At the r2SCAN meta-GGA level, dilute-limit Al incorporation in TaW in Fd-3m, no. 227 (remark: it replaces Ta; with a chemical potential of -0.03 eV for the replaced atom) shows a solution energy relative to the elemental solute of 0.01 eV.